compound	symmetry	functional	result
Gd3Y5O12	P1	r2SCAN	electrons per atom (filled shells, Gd 5d) 1.2; band centre from the valence band top (filled shells, Gd 5d) -2.06 eV; electrons per atom (filled shells, Gd 4f) 7.1; band centre from the valence band top (filled shells, Gd 4f) -1.82 eV; electrons per atom (filled shells, Y 4d) 1.2; band centre from the valence band top (filled shells, Y 4d) -2.06 eV
Zn2Rb2AsP	P-6m2, No. 187	r²SCAN+rVV10	electrons per atom (filled shells, As 4p) 4.7; band centre from the valence band top (filled shells, As 4p) -2.14 eV; electrons per atom (filled shells, P 3p) 4.7; band centre from the valence band top (filled shells, P 3p) -2.22 eV
CeNa2SbTe4	P2/m, No. 10	r²SCAN+rVV10	electrons per atom (filled shells, Te 5s) 1.8; band centre from the valence band top (filled shells, Te 5s) -10.89 eV; electrons per atom (filled shells, Te 5p) 4.7; band centre from the valence band top (filled shells, Te 5p) -2.32 eV
Ag8In	I4/mmm	r2SCAN	electrons per atom (filled shells, Ag 4d) 9.9; band centre from the Fermi level (filled shells, Ag 4d) -4.87 eV; electrons per atom (filled shells, In 5s) 1.5; band centre from the Fermi level (filled shells, In 5s) -5.88 eV; electrons per atom (filled shells, In 5p) 2.6; band centre from the Fermi level (filled shells, In 5p) -3.32 eV
IrRb2H7	C2/c, No. 15	r2SCAN	electrons per atom (filled shells, Rb 4p) 6.0; band centre from the valence band top (filled shells, Rb 4p) -9.89 eV; electrons per atom (filled shells, Ir 5d) 7.9; band centre from the valence band top (filled shells, Ir 5d) -1.72 eV; electrons per atom (filled shells, H 1s) 1.2; band centre from the valence band top (filled shells, H 1s) -2.12 eV
Ca3Rb4Cl10	I4/mmm, No. 139	r²SCAN+rVV10	electrons per atom (filled shells, Rb 4p) 6.0; band centre from the valence band top (filled shells, Rb 4p) -8.69 eV; electrons per atom (filled shells, Cl 3p) 5.8; band centre from the valence band top (filled shells, Cl 3p) -1.01 eV
Co4ZrSc	F-43m, No. 216	r2SCAN	electrons per atom (filled shells, Sc 3d) 1.9; band centre from the Fermi level (filled shells, Sc 3d) -2.30 eV; electrons per atom (filled shells, Zr 4d) 3.2; band centre from the Fermi level (filled shells, Zr 4d) -2.59 eV; electrons per atom (filled shells, Co 3d) 7.8; band centre from the Fermi level (filled shells, Co 3d) -2.41 eV
Ga3PtPd2Hf3	P-6, No. 174	r2SCAN	electrons per atom (filled shells, Ga 4s) 1.1; band centre from the Fermi level (filled shells, Ga 4s) -7.04 eV; electrons per atom (filled shells, Ga 4p) 2.4; band centre from the Fermi level (filled shells, Ga 4p) -3.14 eV
HfSr2GeO6	P4/mmm, No. 123	r2SCAN	electrons per atom (filled shells, Hf 5d) 1.8; band centre from the valence band top (filled shells, Hf 5d) -3.35 eV; electrons per atom (filled shells, Ge 4s) 0.6; band centre from the valence band top (filled shells, Ge 4s) -7.68 eV; electrons per atom (filled shells, Ge 4p) 1.0; band centre from the valence band top (filled shells, Ge 4p) -4.49 eV
CaSrCl2F2	P4/nmm, No. 129	r2SCAN	electrons per atom (filled shells, Cl 3p) 5.8; band centre from the valence band top (filled shells, Cl 3p) -1.12 eV; electrons per atom (filled shells, F 2p) 5.8; band centre from the valence band top (filled shells, F 2p) -2.94 eV
MgMnGa2	P4/mmm	r2SCAN	electrons per atom (filled shells, Mn 3d) 5.7; band centre from the Fermi level (filled shells, Mn 3d) -2.82 eV; electrons per atom (filled shells, Ga 4s) 1.3; band centre from the Fermi level (filled shells, Ga 4s) -6.56 eV; electrons per atom (filled shells, Ga 4p) 2.7; band centre from the Fermi level (filled shells, Ga 4p) -3.49 eV
PtNiCaGe2	I-4m2, No. 119	r2SCAN	electrons per atom (filled shells, Ni 3d) 8.9; band centre from the Fermi level (filled shells, Ni 3d) -1.90 eV; electrons per atom (filled shells, Pt 5d) 9.1; band centre from the Fermi level (filled shells, Pt 5d) -4.14 eV; electrons per atom (filled shells, Ge 4s) 1.5; band centre from the Fermi level (filled shells, Ge 4s) -9.33 eV
Mo2La2O7	I41/a, No. 88	r²SCAN+U	electrons per atom (filled shells, La 5d) 1.1; band centre from the valence band top (filled shells, La 5d) -4.40 eV; electrons per atom (filled shells, La 4f) 0.2; band centre from the valence band top (filled shells, La 4f) -3.35 eV; electrons per atom (filled shells, Mo 4d) 3.7; band centre from the valence band top (filled shells, Mo 4d) -3.84 eV
N3SO2F	Cc, No. 9	r²SCAN+rVV10	electrons per atom (filled shells, F 2p) 5.4; band centre from the valence band top (filled shells, F 2p) -5.00 eV
MnFeTiP3O12	R3c, No. 161	r²SCAN+U	electrons per atom (filled shells, Mn 3d) 5.1; band centre from the valence band top (filled shells, Mn 3d) -1.89 eV; electrons per atom (filled shells, Fe 3d) 5.6; band centre from the valence band top (filled shells, Fe 3d) -5.84 eV; electrons per atom (filled shells, Ti 3d) 1.9; band centre from the valence band top (filled shells, Ti 3d) -4.41 eV
Cu9Au2Ge	P4/mmm	r2SCAN	electrons per atom (filled shells, Cu 3d) 9.8; band centre from the Fermi level (filled shells, Cu 3d) -2.97 eV; electrons per atom (filled shells, Au 5d) 9.7; band centre from the Fermi level (filled shells, Au 5d) -5.21 eV; electrons per atom (filled shells, Ge 4s) 1.6; band centre from the Fermi level (filled shells, Ge 4s) -9.12 eV
RuCoAsO6	P-31c, No. 163	r²SCAN+U	electrons per atom (filled shells, Co 3d) 7.1; band centre from the valence band top (filled shells, Co 3d) -2.81 eV; electrons per atom (filled shells, Ru 4d) 5.6; band centre from the valence band top (filled shells, Ru 4d) -4.14 eV; electrons per atom (filled shells, As 4s) 0.7; band centre from the valence band top (filled shells, As 4s) -9.84 eV
BiInO4	P2/c	r2SCAN	electrons per atom (filled shells, In 5p) 0.7; band centre from the valence band top (filled shells, In 5p) -2.78 eV; electrons per atom (filled shells, O 2p) 4.9; band centre from the valence band top (filled shells, O 2p) -1.84 eV
Ba6Te5S	C2/m, No. 12	r²SCAN+rVV10	electrons per atom (filled shells, Ba 5p) 6.0; band centre from the valence band top (filled shells, Ba 5p) -12.49 eV; electrons per atom (filled shells, Te 5s) 1.9; band centre from the valence band top (filled shells, Te 5s) -9.26 eV; electrons per atom (filled shells, Te 5p) 5.4; band centre from the valence band top (filled shells, Te 5p) -0.95 eV
C6H8Cu2I2N2	P-1, No. 2	r²SCAN+rVV10	electrons per atom (filled shells, N 2p) 3.7; band centre from the valence band top (filled shells, N 2p) -6.38 eV; electrons per atom (filled shells, H 1s) 0.6; band centre from the valence band top (filled shells, H 1s) -7.25 eV; electrons per atom (filled shells, Cu 3d) 9.8; band centre from the valence band top (filled shells, Cu 3d) -1.28 eV
Ga4InAu3La2	P-4m2, No. 115	r2SCAN	electrons per atom (filled shells, La 5d) 2.1; band centre from the Fermi level (filled shells, La 5d) -2.37 eV; electrons per atom (filled shells, La 4f) 0.2; band centre from the Fermi level (filled shells, La 4f) -1.75 eV; electrons per atom (filled shells, Au 5d) 9.5; band centre from the Fermi level (filled shells, Au 5d) -5.22 eV
CoYSi2	Cmcm, No. 63	r2SCAN	electrons per atom (filled shells, Y 4d) 2.2; band centre from the Fermi level (filled shells, Y 4d) -2.86 eV; electrons per atom (filled shells, Co 3d) 8.1; band centre from the Fermi level (filled shells, Co 3d) -1.75 eV; electrons per atom (filled shells, Si 3p) 2.9; band centre from the Fermi level (filled shells, Si 3p) -3.61 eV
Mg5AuIn	P4/mmm	r2SCAN	electrons per atom (filled shells, Au 5d) 9.8; band centre from the Fermi level (filled shells, Au 5d) -5.34 eV; electrons per atom (filled shells, In 5s) 1.7; band centre from the Fermi level (filled shells, In 5s) -5.65 eV; electrons per atom (filled shells, In 5p) 3.9; band centre from the Fermi level (filled shells, In 5p) -2.24 eV
C21H15NS2	P-1	r²SCAN+rVV10	electrons per atom (filled shells, S 3p) 3.9; band centre from the valence band top (filled shells, S 3p) -3.42 eV